Simulation summary

lone W atom on free-standing graphene with a triangular tetravacancy (central C and its three neighbours missing) singly H-terminated at its 6 rim sites by rev-vdW-DF2 on r2SCAN+rVV10 geometries (remark: not checked against measurements; a trap on the path costs more to leave; leaving the opening costs more) -> trans-sheet penetration energy barrier measured from the as-landed position 0.71 eV
single Sb atom on freestanding monolayer 1H-MoS2 with a V_Mo defect by RPBE on r2SCAN+rVV10 geometries (remark: not checked against measurements; a trap on the path costs more to leave; assumes that the spin changes freely; leaving the opening costs more) -> trans-sheet penetration energy barrier measured from the as-landed position 1.44 eV
isolated Zn atom on substrate-free 1H-WSe2 single layer with two side-by-side through-thickness Se divacancies by rev-vdW-DF2 on r2SCAN+rVV10 geometries (remark: not checked against measurements) -> trans-sheet penetration energy barrier measured from the as-landed position 1.13 eV
one Co atom on free-standing pristine monolayer h-BN, at 6% biaxial tension by r2SCAN+rVV10 (remark: not checked against measurements; assumes that the spin changes freely) -> trans-sheet penetration energy barrier measured from the as-landed position 2.05 eV
one Pt atom on free-standing graphene with a single C vacancy, at 2% biaxial tension by RPBE on r2SCAN+rVV10 geometries (remark: not checked against measurements; leaving the opening costs more) -> trans-sheet penetration energy barrier measured from the as-landed position 2.71 eV
one Mg atom on free-standing monolayer h-BN with a four-atom hole (one N and its three neighbours) whose 6 rim atoms each carry one H by HSE06+rVV10 on r2SCAN+rVV10 geometries (remark: not checked against measurements) -> trans-sheet penetration energy barrier measured from the as-landed position 1.91 eV
one Ir atom on free-standing pristine monolayer 1T-HfSe2 by r2SCAN+rVV10 (remark: not checked against measurements) -> trans-sheet penetration energy barrier measured from the as-landed position 1.10 eV
single Zn atom on freestanding 1T-TiS2 monolayer with two S vacancies at nearest sites on opposite faces by HSE06+rVV10 on r2SCAN+rVV10 geometries (remark: not checked against measurements; the empty opening is metastable) -> trans-sheet penetration energy barrier measured from the as-landed position 0.99 eV
Sb adatom on free-standing 1H-WS2 monolayer with a WS_3 vacancy cut from the upper face, one W removed with three of its S neighbours by RPBE on r2SCAN+rVV10 geometries (remark: not checked against measurements; leaving the opening costs more) -> E_b(top→bottom) through the sheet, referenced to the landing site 1.28 eV, penetration barrier from below, relative to the landing site 1.20 eV
one P atom on free-standing monolayer h-BN with a single N vacancy, the relaxed defect's two sides differ, and one is called the upper by RPBE-D3(0) on r2SCAN+rVV10 geometries (remark: r2SCAN+rVV10 missed the one such barrier measured; only between two bound sites, not for getting free; leaving the opening costs more; partly strain, at r2SCAN+rVV10's lattice constant) -> barrier to pass through the sheet from where it lands (from above) 2.52 eV, barrier to pass through the sheet from where it lands (from below) 2.52 eV
Zn adatom on freestanding h-BN (monolayer) with a four-atom pore, made by removing one N and its three neighbours, with each of the 6 rim atoms capped by a single H by r2SCAN+rVV10 (remark: not checked against measurements) -> trans-sheet penetration energy barrier measured from the as-landed position 1.57 eV
single Cu atom on free-standing ML 1H-MoTe2 with one empty Te column by rev-vdW-DF2 on r2SCAN+rVV10 geometries (remark: not checked against measurements; leaving the opening costs more) -> trans-sheet penetration energy barrier measured from the as-landed position 0.89 eV